First-principles data

Task: estimate the r2SCAN+rVV10 with HSE06 band edges result for a film of BeSe (100) on BeO (10-10).
Answer: hole barrier from BeSe into BeO 3.90 eV and electron barrier from BeO into BeSe -2.36 eV

Task: estimate the a dielectric-dependent hybrid + spin-orbit coupling result for SrSnO3/KTa0.75Sb0.25O3 on SrSnO3(001) (remark: this method failed a lab check: barrier for electrons).
Answer: electron barrier from SrSnO3 into KTa0.75Sb0.25O3 -0.014 eV

Task: estimate the r2SCAN+rVV10 with HSE06 band edges result for a film of Y2SiO5 (10-1) on BaS3 (100).
Answer: hole barrier from Y2SiO5 into BaS3 -2.47 eV and electron barrier from BaS3 into Y2SiO5 1.64 eV

Task: estimate the r2SCAN+rVV10 result for a Ta4N5 (100)/Ir4Si5 (001) stack.
Answer: W_sep 2.63 J m⁻², d_min (film–substrate) 2.21 Å and Φ(Ta4N5) − Φ(Ir4Si5) -1.31 eV

Task: estimate the r2SCAN+rVV10 result for a Ta2B (001)/OsP2 (101) stack (remark: this method failed a lab check: work of separation).
Answer: W_sep 5.58 J m⁻²

Q: What does r2SCAN with HSE06 band edges give for ZrAg/diamond (110) (remark: this method failed its lab check)?
A: The electron barrier height is 4.26 eV and the hole barrier height is 1.04 eV.

Task: estimate the r2SCAN+rVV10 with HSE06 band edges result for a bilayer with WSe2 on top of MoSeS (remark: this method failed a lab check: barrier for holes).
Answer: hole barrier from MoSeS into WSe2 -1.017 eV

Task: estimate the r2SCAN+rVV10 result for F-43m YNiBi(110) on F-43m CdTe(110).
Answer: W_sep 1.42 J m⁻², d_min (film–substrate) 2.64 Å and interfacial dipole shift -0.33 eV